DFT results

Compound; Space group; Method; Density of states within about 0.4 eV of the Fermi energy [states/eV per atom]
InTl; R-3m; WC; 0.540